Computed values

compound; space group; functional; result
Al3 F12 Na1 Rb2; P21/m; r²SCAN; "first-neighbor distance r(Al–F) 1.74 Å; first-neighbor distance r(Na–F) 2.23 Å; first-neighbor distance r(Rb–F) 2.73 Å"
hexagonal dysprosium hydroxide; -; r²SCAN; "first-neighbor distance r(O–H) 0.96 Å; first-neighbor distance r(Dy–O) 2.40 Å"
demicheleite-(I) (bismuth sulfoiodide); -; r2SCAN+rVV10; "first-neighbor distance r(Bi–S) 2.60 Å; first-neighbor distance r(Bi–I) 3.21 Å"
Cs2 Mn1 S2; Ibam; r2SCAN+rVV10; "first-neighbor distance r(Mn–S) 2.42 Å; first-neighbor distance r(Cs–S) 3.47 Å"
Al1 O2 Tl1; Fd-3m; r²SCAN; "first-neighbor distance r(Al–O) 1.73 Å; first-neighbor distance r(Tl–O) 3.32 Å"
namansilite (NaMnSi2O6); -; r2SCAN+U; "first-neighbor distance r(Si–O) 1.60 Å; first-neighbor distance r(Mn–O) 1.91 Å; first-neighbor distance r(Na–O) 2.32 Å"
bismuth tantalate (BiTaO4); I41/a; r²SCAN; "first-neighbor distance r(Ta–O) 1.87 Å; first-neighbor distance r(Bi–O) 2.44 Å"
RbErO2; R-3m; r²SCAN; "first-neighbor distance r(Er–O) 2.28 Å; first-neighbor distance r(Rb–O) 2.90 Å"
O11 Ru4 Sr4; P1; r²SCAN; "first-neighbor distance r(Ru–O) 1.95 Å; first-neighbor distance r(Sr–O) 2.48 Å"
B2 Ca2 O7 Si1; P-421m; r²SCAN; "first-neighbor distance r(B–O) 1.38 Å; first-neighbor distance r(Si–O) 1.64 Å; first-neighbor distance r(Ca–O) 2.33 Å"
barium gallate (BaGa2O4); Cmc21; r²SCAN; "first-neighbor distance r(Ga–O) 1.84 Å; first-neighbor distance r(Ba–O) 2.67 Å"
Ba2 La2 Se5; Cmce; r2SCAN+rVV10; "first-neighbor distance r(La–Se) 2.98 Å; first-neighbor distance r(Ba–Se) 3.15 Å"
F1 Ho1 Mo1 O4; P21/c; r²SCAN; "first-neighbor distance r(Mo–O) 1.73 Å; first-neighbor distance r(Ho–F) 2.20 Å"
Ca2 Mo3 O8; P-1; r2SCAN+U; "first-neighbor distance r(Mo–O) 1.92 Å; first-neighbor distance r(Ca–O) 2.32 Å"
double perovskite Cs2NaYBr6; -; r2SCAN+rVV10; "first-neighbor distance r(Y–Br) 2.77 Å; first-neighbor distance r(Na–Br) 2.84 Å; first-neighbor distance r(Cs–Br) 3.96 Å"
Ge2TeSe; R3m; r2SCAN+rVV10; "first-neighbor distance r(Ge–Se) 2.61 Å; first-neighbor distance r(Ge–Te) 2.75 Å"
Al4 Co1 O8 Zn1; F-43m; r2SCAN+U; "first-neighbor distance r(Al–O) 1.91 Å; first-neighbor distance r(Zn–O) 1.95 Å; first-neighbor distance r(Co–O) 1.96 Å"
B1 Cu1 Hg2 S4; I-4; r²SCAN; "first-neighbor distance r(B–S) 1.94 Å; first-neighbor distance r(Cu–S) 2.29 Å; first-neighbor distance r(Hg–S) 2.55 Å"
Ba1 O5 Ru1 Sr2; Immm; r²SCAN; "first-neighbor distance r(Ru–O) 1.96 Å; first-neighbor distance r(Sr–O) 2.47 Å; first-neighbor distance r(Ba–O) 2.92 Å"
Sr3Zr2O7; I4/mmm; r²SCAN; "first-neighbor distance r(Zr–O) 2.07 Å; first-neighbor distance r(Sr–O) 2.40 Å"
Ag2 Hg1 S1 Se3 Sn1; Cm; r2SCAN+rVV10; "first-neighbor distance r(Sn–S) 2.42 Å; first-neighbor distance r(Ag–S) 2.48 Å; first-neighbor distance r(Sn–Se) 2.55 Å; first-neighbor distance r(Hg–Se) 2.64 Å"
Cu2 Nb1 O8 Sm1 Sr2; I4/mcm; r²SCAN; "first-neighbor distance r(Cu–O) 1.94 Å; first-neighbor distance r(Nb–O) 1.95 Å; first-neighbor distance r(Sm–O) 2.44 Å; first-neighbor distance r(Sr–O) 2.72 Å"
AgCuIn2S4; I-42m; r²SCAN; "first-neighbor distance r(Cu–S) 2.30 Å; first-neighbor distance r(In–S) 2.49 Å; first-neighbor distance r(Ag–S) 2.55 Å"
boron sulfide (B2S3); P21/c; r2SCAN+rVV10; first-neighbor distance r(B–S) 1.79 Å
grattarolaite (Fe3O3(PO4)); R3m; r2SCAN+U; "first-neighbor distance r(P–O) 1.52 Å; first-neighbor distance r(Fe–O) 1.88 Å"
Co1 La2 O6 Zn1; R-3; r2SCAN+U; "first-neighbor distance r(Co–O) 1.88 Å; first-neighbor distance r(Zn–O) 2.04 Å; first-neighbor distance r(La–O) 2.44 Å"
Fe2SeS3; Pm; r²SCAN; "first-neighbor distance r(Fe–S) 2.22 Å; first-neighbor distance r(Se–S) 2.32 Å"
Ga2GeO5; Cmcm; r²SCAN; "first-neighbor distance r(Ge–O) 1.81 Å; first-neighbor distance r(Ga–O) 1.89 Å"
ZnAlF5·2H2O; Imma; r²SCAN; "first-neighbor distance r(O–H) 0.97 Å; first-neighbor distance r(H–F) 1.77 Å; first-neighbor distance r(Al–F) 1.80 Å; first-neighbor distance r(Zn–O) 2.02 Å"
Cu2 S3 Zr1; C2/m; r²SCAN; "first-neighbor distance r(Cu–S) 2.23 Å; first-neighbor distance r(Zr–S) 2.46 Å"
orthorhombic niobium oxyphosphate; Pnma; r²SCAN; "first-neighbor distance r(P–O) 1.52 Å; first-neighbor distance r(Nb–O) 1.89 Å"
W5Ge3; I4/mcm; r²SCAN; "closest Ge–Ge contact distance 2.51 Å; closest W–W contact distance 2.51 Å; first-neighbor distance r(W–Ge) 2.58 Å"